Calculated properties

We ran LDA on SiGe5N8 (Pm, No. 6) (+0.5% biaxial strain parallel to (001)) and found that its atomic volume is 12.0 Å³/atom.